First-principles data

Formula	System	Method	Theoretical energy band gap [eV]
SiO2	(110) film, about 11 Å thick	HSE06	5.46